[HSE06 on r2SCAN geometries] InGaZnO₄ (amorphous, low density, 4.75 g/cm³), Ga atom (neighbours O at 1.85, 1.87 and 1.90 Å; nearest metal Ga at 3.23 Å; 2.91 Å from the defect) with the most spin in its sphere at an O vacancy holding one H (charge 0; as H on metal; the missing O was bonded to 2 In, 1 Ga and 1 Zn; nearest metals In at 1.9 Å, In at 2.5 Å, Zn at 2.6 Å, Ga at 2.9 Å and Zn at 3.4 Å) (remark: a learned potential made the glass; it may ionize in a larger cell; this form is never the stable one in HSE06): net s spin on the atom (in its PAW sphere) = 0.139 electrons, net p spin on the atom (in its PAW sphere) = 0.081 electrons, net d spin on the atom (in its PAW sphere) = 0.009 electrons